First-principles data

With r2SCAN, we obtain for BaHfSi2O7 (C2) a field gradient Vzz (Ba) of 20.2 ×10²¹ V/m², a field gradient's asymmetry (Ba) of 0.74, a quadrupole coupling size (Ba) of 115 MHz, a highest NQR line (Ba) of 62.5 MHz, a field gradient Vzz (Hf) of -15.9 ×10²¹ V/m² and a field gradient's asymmetry (Hf) of 0.10.
With r2SCAN, we obtain for TiCu7Al5 (Imm2) a field gradient Vzz (Ti) of 1.05 ×10²¹ V/m², a field gradient's asymmetry (Ti) of 0.04, a quadrupole coupling size (Ti) of 6.30 MHz and a highest NQR line (Ti) of 1.35 MHz.
Calculations on monoclinic Be2SrTl2F8 (C2) with r2SCAN+rVV10 yield a field gradient Vzz (Be) of -0.06 ×10²¹ V/m², a field gradient's asymmetry (Be) of 1, a quadrupole coupling size (Be) of 0.077 MHz and a highest NQR line (Be) of 0.044 MHz.
Calculations on tetragonal CdCu2I4 (P-42m) with r2SCAN+rVV10 yield a field gradient Vzz (I) of -26.6 ×10²¹ V/m², a field gradient's asymmetry (I) of 0.56, a quadrupole coupling size (I) of 442 MHz and a highest NQR line (I) of 126 MHz.
Calculations on orthorhombic Sn2CoF11 (Ibam) with r2SCAN+U yield a field gradient Vzz (Co) of 11.8 ×10²¹ V/m², a field gradient's asymmetry (Co) of 0.75, a quadrupole coupling size (Co) of 120 MHz, a highest NQR line (Co) of 24.1 MHz, a field gradient Vzz (Sn) of -8.71 ×10²¹ V/m² and a field gradient's asymmetry (Sn) of 0.86.
Calculations on TiCrAlC (P63mc) with r2SCAN yield a field gradient Vzz (Ti) of 3.04 ×10²¹ V/m², a field gradient's asymmetry (Ti) of 0.07, a quadrupole coupling size (Ti) of 18.1 MHz, a highest NQR line (Ti) of 3.89 MHz, a field gradient Vzz (Cr) of -0.89 ×10²¹ V/m² and a field gradient's asymmetry (Cr) of 0.77.
With r2SCAN, we obtain for MgV2Rh9 (P4/mmm) a field gradient Vzz (Mg) of 0.45 ×10²¹ V/m², a field gradient's asymmetry (Mg) of 0.00, a quadrupole coupling size (Mg) of 2.16 MHz, a highest NQR line (Mg) of 0.649 MHz, a field gradient Vzz (V) of 0.24 ×10²¹ V/m² and a field gradient's asymmetry (V) of 0.00.
With r2SCAN+U, we obtain for Zn2Fe3RhO8 (R-3m) a field gradient Vzz (Rh) of 1.90 ×10²¹ V/m² and a field gradient's asymmetry (Rh) of 0.00.